Computed values

r2SCAN with semicore states gives a Ga atom (bonded to 5 O at 1.90 to 1.97 Å) (the higher in coupling of 2 such) in amorphous Ga2O3 (defect-free, quenched sample 2) (remark: such values missed their lab check; a learned potential made the glass) a nuclear quadrupole coupling constant C_Q of ⁷¹Ga of 18.4 MHz.
r²SCAN gives a Ga atom (bonded to 5 O at 1.87 to 2.17 Å) in reduced-density amorphous InGaZnO$_4$ (ρ = 5.24 g cm⁻³) (defect-free, melt-quenched sample 6) (remark: such values missed their lab check; a learned potential made the glass) a nuclear quadrupole coupling constant C_Q of ⁷¹Ga of 5.6 MHz and a η (EFG) of 0.88.